Calculations on P in Al at 600 K with r2SCAN yield a ΔG_seg (bulk → GB) of -0.575 eV, a strongest segregation energy of -0.778 eV and a solute-induced volume change ΔV per solute atom of -1.71 Å³. With r2SCAN, we obtain for the Ag(Pd) alloy at 650 K a ΔG_seg (bulk → GB) of -0.023 eV, a strongest segregation energy of -0.025 eV and a solute-induced volume change ΔV per solute atom of -3.04 Å³.